formula & space group & theory & bulk modulus [GPa] \\
\hline
BaSiTe3 & P-1 & PBEsol & 17 \\
monoclinic Ge1 In8 O4 Si3 & C2, #5 & SevenNet-l3i5 (machine-learned potential) & 38 \\